Calculated properties

According to PBEsol, with HSE06's band energies, Zn4GeO6 in P3 (carriers: electrons) has an electron mobility from full matrix elements, along the best axis of 120 cm²/(V s), an electron mobility in the basal plane, where the crystal is tetragonal, trigonal or hexagonal of 120 cm²/(V s), an electron mobility along c of 110 cm²/(V s), a weighted electron mobility, the mobility times the density-of-states mass to the power 3/2 of 20 cm²/(V s), a momentum relaxation time of electrons of 21 fs and a size of the Seebeck coefficient with 10¹⁸ electrons per cm³, by that model of 300 μV/K.
According to PBEsol, with HSE06's band energies, GeBr2Cl2 in F-43m (carriers: electrons) has an electron mobility from full matrix elements, along the best axis of 73 cm²/(V s), a weighted electron mobility, the mobility times the density-of-states mass to the power 3/2 of 19 cm²/(V s), a momentum relaxation time of electrons of 18 fs, a size of the Seebeck coefficient with 10¹⁸ electrons per cm³, by that model of 340 μV/K, an acoustic phonons' share of the electrons' resistance, to the nearest 5% of 25 % and an electrons' density-of-states mass on HSE06's bands of 0.42 mₑ.
At the PBEsol, with HSE06's band energies level, BeGa2SnAs4 in I-4 (carriers: electrons) (remark: not converged) shows an electron mobility from full matrix elements, along the best axis of 2400 cm²/(V s), an electron mobility in the basal plane, where the crystal is tetragonal, trigonal or hexagonal of 2400 cm²/(V s), an electron mobility along c, where the crystal is tetragonal, trigonal or hexagonal of 2300 cm²/(V s), a weighted electron mobility, the mobility times the density-of-states mass to the power 3/2 of 310 cm²/(V s) and a momentum relaxation time of electrons of 220 fs.
At the PBEsol, with HSE06's band energies level, AlGeSe3 in R-3 (carriers: electrons) shows an electron mobility from full matrix elements, along the best axis of 980 cm²/(V s), an electron mobility in the basal plane of 980 cm²/(V s), an electron mobility along c, where the crystal is tetragonal, trigonal or hexagonal of 480 cm²/(V s), a weighted electron mobility, the mobility times the density-of-states mass to the power 3/2 of 63 cm²/(V s), a momentum relaxation time of electrons of 79 fs and a size of the Seebeck coefficient with 10¹⁸ electrons per cm³, by that model of 240 μV/K.
At the PBEsol, with HSE06's band energies level, KYTe2 in R-3m (carriers: electrons) shows an electron mobility from full matrix elements, along the best axis of 54 cm²/(V s), an electron mobility in the basal plane, where the crystal is tetragonal, trigonal or hexagonal of 54 cm²/(V s), an electron mobility along c, where the crystal is tetragonal, trigonal or hexagonal of 46 cm²/(V s), a weighted electron mobility of 80 cm²/(V s), a momentum relaxation time of electrons of 15 fs and a size of the Seebeck coefficient with 10¹⁸ electrons per cm³, by that model of 510 μV/K.
At the PBEsol, with HSE06's band energies level, ordered Ga0.5Al0.5Sb in I-42d (carriers: electrons) (remark: not converged) shows an electron mobility from full matrix elements, along the best axis of 1500 cm²/(V s) and an electron mobility in the basal plane, where the crystal is tetragonal, trigonal or hexagonal of 1500 cm²/(V s).